1. Ge2ZrTiO6 in R3m, no. 160, lithium at the germanium position (site 2 of 2), 1 in 6: HSE ΔE_sub -0.58 eV
2. TlGaF6 in R-3, no. 148, germanium at the thallium position, 1 in 4: PET-OMat-S (machine-learned potential) ΔE_sub -1.92 eV
3. Sr2PdIn2Sn4 in I4/mmm, Ba substituting for Sr, 1 in 8: r²SCAN ΔE_sub -0.24 eV
4. TaO2F in Imma, no. 74, titanium at the tantalum position, 1 in 8: GGA-PBEsol (remark: doubtful) ΔE_sub 2.12 eV
5. PtAg3 in Pm-3m, no. 221, gallium at the silver position, 1 in 24: HSE ΔE_sub -1.37 eV
6. lithium niobate-type MgTiO3, tungsten at the magnesium position, 1 in 8: r²SCAN ΔE_sub 5.04 eV
7. SiN2 in Pa-3, Ge substituting for Si, 1 in 8: GGA-PBEsol ΔE_sub 2.60 eV
8. TiAl2 in Cmmm, Cu substituting for Al (site 3 of 3), 1 in 24: DFT-LDA (remark: doubtful: it includes the strain energy of another functional's geometry) ΔE_sub 0.49 eV